Computed values

| Formula | Symmetry | Case | Theory | Remark | Result |
|---|---|---|---|---|---|
| CoIr₅Ta₂ | Amm2, #38 | -1% biaxial strain in the (001) plane | r2SCAN | - | lattice parameter along the a axis 4.373 Å; b lattice parameter 5.455 Å; c-axis lattice parameter 9.571 Å; density ρ 20.10 g/cc; mean nearest-neighbour distance 2.674 Å; distance from cobalt to the closest atom in its first coordination shell 2.659 Å |
| AlB2-type TaB2 | P6/mmm | +3.6% uniaxial strain along [11-20] | optB88-vdW | without LO-TO splitting | ω_max(Γ) 783 1/cm |
| Cd₈Ni | I4/mmm, #139 | - | MACE-MPA-0 (machine-learned potential) | - | modulus of rigidity (Hill average) 6.77 GPa; Young's modulus E in the Hill approximation 19.50 GPa; C11 59.63 GPa; C12 56.18 GPa; C13 46.00 GPa; C33 73.59 GPa |
| Hg2Mg3Se4Te | Imm2 | - | r2SCAN | - | density ρ 5.293 g/cc; mean nearest-neighbour distance 2.631 Å; lattice parameter along the a axis 4.356 Å; b lattice parameter 4.361 Å; c-axis lattice parameter 30.31 Å; mean distance between the magnesium site and the 4 closest atoms 2.618 Å |
| La2PtAs2 | P63/mmc | - | PET-OMAD-S (machine-learned potential) | - | volume 25 Å3/atom |
| Rh2NiCuAl4 | Amm2 | at 5 GPa | r2SCAN+rVV10+SOC | - | N(E) within ~0.2 eV of EF 0.358 states/eV per atom |
| SnCdPb₂Se₂S₂ | Pm, #6 | +1.6% biaxial strain in the (100) plane | MACE-MPA-0 (machine-learned potential) | - | strain energy 1.656 meV per atom; mean biaxial stress (tension positive) 0.515 GPa |
| BiInCu₂Ni₂ | P6̄m2, #187 | - | SOGGA | - | volume 15 Å3/atom |